Calculated properties

Within r²SCAN+rVV10, Pm-3m FeCo(110) on Pm-3m LaMg(110) is found to have an ideal work of separation (W_sep) of 2.99 J/m^2, a shortest interatomic distance across the interface of 2.61 Å and a work function difference (FeCo minus LaMg) of 1.66 eV.
Within r2SCAN, a Zr₃Hf gate electrode on HfSiO₄ (remark: a learned potential made the glass) is found to have a workfunction of the detached gate metal of 3.336 eV and an unrelaxed interfacial separation energy per unit area of 3.041 J/m^2.
a monoclinic Ag₂ZnSiO₄ (010)/tetragonal BaWO₄ (101) junction was studied in r²SCAN+rVV10 with HSE06 band edges, where its valence band lineup (Ag₂ZnSiO₄ measured from BaWO₄) equals 1.69 eV and its conduction band lineup (Ag₂ZnSiO₄ measured from BaWO₄) equals -2.34 eV.
the interface between Ni₂Si and Si (001), with Bi segregation was studied in r2SCAN, where its areal energy density of the interface equals 1.28 J/m^2.
the interface between Ga₂O₃ and 4H-SiC was studied in r²SCAN with hybrid band edges (remark: a learned potential made the glass), where its valence-band offset ΔE_v (barrier for holes) equals 2.555 eV. Experimentally, the interface of SiC with Ga2O3 (amorphous) has a valence band offset of 2.8 eV (SiC's edge is the higher, amorphous Ga2O3 with 6H-SiC, by PVD, XPS Kraut method).
Within r²SCAN+rVV10, cubic ZrC (100) with a cubic ScB₁₂ (100) overlayer is found to have an ideal work of separation (W_sep) of 3.19 J/m^2, a shortest interatomic distance across the interface of 1.56 Å and a work function difference (ScB₁₂ minus ZrC) of 1.04 eV.
ZrSi₂(010)/Si(001) interface with P substituted for Si (1.69 × 10¹⁴ atoms per square centimeter) was studied in r2SCAN (remark: the contact is strongly strained; an idealized interface; this method failed its lab check), where its energy on the substitutional site in the interior of Si relative to the main interface site equals 0.63 eV, its E(Si site, 7th Si atomic layer) − E(main interface site) equals 0.59 eV, its site energy when replacing a host atom in the third silicon atomic layer, with the main interface site taken as zero equals 0.43 eV, its energy at the substitutional site in the second Si atomic layer relative to the main interface site equals 0.38 eV, its ΔE vs. main interface site (Si site, atomic layer 1 of Si) equals 0.02 eV and its solute energy relative to the main interface site (substituted for Si, second atomic layer on the ZrSi₂ side) equals 0.08 eV.
Within r²SCAN+rVV10, t-HfO₂ (101) with an orthorhombic InS (101) overlayer is found to have an ideal work of separation (W_sep) of 0.90 J/m^2, a shortest interatomic distance across the interface of 2.26 Å and an interface dipole Δ of 0.11 eV.